First-principles data

## CsBrF₂ (space group R3̄m, No. 166)
HSE06 hybrid DFT results
calculated minimum direct band gap: 4.994 eV